DFT results

Compound & Space group & System & Method & Heat of formation [eV atom⁻¹] \\
\hline
Y$_4$O & C2/c & - & r²SCAN+rVV10 & -1.20 \\
Fe$_2$BeSi & I4/mmm & - & r2SCAN meta-GGA & -0.17 \\
HgIn2Te4 & I-42m & - & r²SCAN+rVV10 & -0.38 \\
Cs$_{12}$PbHg$_{11}$Sb$_{12}$Se$_{36}$ & Cm & - & HSEsol & -0.61 \\
Cu$_8$Mg$_{16}$In$_7$MoSe$_{32}$ & P1 & - & r²SCAN+rVV10 & -0.92 \\
Zr$_3$N$_2$ & C2/m & - & r2SCAN meta-GGA & -1.60 \\
SmGaSb2 & C2221 & - & r2SCAN meta-GGA & -0.75 \\
CuSb & P6$_3$/mmc & - & DFT (PBEsol) & 0.00 \\
Zn$_2$Sn$_2$Sb$_3$N & C2 & - & r²SCAN+rVV10 & 0.03 \\
BaCu$_3$Sb$_2$ & P$\bar{1}$ & spin polarization neglected & r2SCAN meta-GGA & -0.41 \\
Bi$_2$WO$_4$(TeO$_3$)$_2$ & C2/c & - & r²SCAN+rVV10 & -1.60 \\
Ba$_2$Pd$_5$As$_3$ & Ibam & - & r2SCAN meta-GGA & -0.76 \\